Calculated properties

Calculations on KTcO(PO4) in No. 12 (nonmagnetic calculation) with r²SCAN yield a volume per atom of 12.3 Å³/atom. Calculations on La2TaReN6 in No. 146 with r2SCAN+rVV10 yield a volume per atom of 12.9 Å³/atom. With r2SCAN+rVV10, we obtain for Ca4OF6 in No. 186 a volume per atom of 13.7 Å³/atom. With r2SCAN+D4, we obtain for P2S8 in C2221 a volume per atom of 25.5 Å³/atom. With rev-vdW-DF2, we obtain for PtSnBr4Cl2 in No. 1 a volume per atom of 29.2 Å³/atom. Calculations on PrMg5Pt3 in No. 38 with PBEsol yield a volume per atom of 19.7 Å³/atom. With r²SCAN, we obtain for Lu2Pt3Ge in P63/mmc a volume per atom of 17.8 Å³/atom. With r2SCAN+U, we obtain for potassium hexafluoronickelate(III) in No. 12 a volume per atom of 16.1 Å³/atom. Calculations on TiMnGe in No. 189 with r²SCAN yield a volume per atom of 15.3 Å³/atom. With r²SCAN, we obtain for ThMnC in No. 131 a volume per atom of 18.1 Å³/atom. With PBE, we obtain for Ag2Bi6Te5S5 in No. 6 a volume per atom of 30.3 Å³/atom. With r2SCANh, we obtain for LaY2GaO6 in No. 36 a volume per atom of 14.0 Å³/atom. Calculations on BaMg2As2 in No. 139 with PBE yield a volume per atom of 26.1 Å³/atom. With r²SCAN, we obtain for CaBeC in P4/nmm a volume per atom of 14.5 Å³/atom. With HSE06+D3, we obtain for magnesium bismuthide in No. 164 a volume per atom of 26.0 Å³/atom. With HSE06, we obtain for Cs2Al2Sb2O7 in No. 164 a volume per atom of 20.1 Å³/atom. With r2SCAN+rVV10, we obtain for ZnBeGe2N4 in No. 82 a volume per atom of 10.2 Å³/atom. With r²SCAN, we obtain for Sr3NiCmO6 in No. 167 a volume per atom of 14.2 Å³/atom. With r²SCAN, we obtain for CaPbFe2O5 in No. 38 a volume per atom of 12.3 Å³/atom. With r²SCAN, we obtain for KSrTiNbO6 in No. 160 a volume per atom of 12.5 Å³/atom. Calculations on BaAlBO4 in No. 173 with r²SCAN yield a volume per atom of 12.7 Å³/atom. Calculations on Ni2ZnB in C2/m with r²SCAN yield a volume per atom of 9.9 Å³/atom. With r²SCAN, we obtain for Y4Ni4Si7 in No. 63 a volume per atom of 16.5 Å³/atom. With r²SCAN, we obtain for V7O5 in No. 139 a volume per atom of 10.4 Å³/atom. Calculations on V3Cr13 in No. 221 with PBE yield a volume per atom of 11.8 Å³/atom. With PBE, we obtain for Sr5I2O12 in P1 a volume per atom of 15.9 Å³/atom. With r²SCAN, we obtain for RbCu4S3 in P4/mmm a volume per atom of 18.0 Å³/atom. Calculations on Ca2Y2BeN4 in No. 12 with r²SCAN yield a volume per atom of 14.7 Å³/atom. With r²SCAN, we obtain for V3Mn2Ge3O in No. 193 a volume per atom of 12.8 Å³/atom. With PBE, we obtain for Cs6EuTe4 in No. 215 a volume per atom of 64.2 Å³/atom. Calculations on CsSnICl2 in No. 127 with HSE06 yield a volume per atom of 38.3 Å³/atom. Calculations on NaLiCrO4 in No. 74 with r²SCAN yield a volume per atom of 11.1 Å³/atom.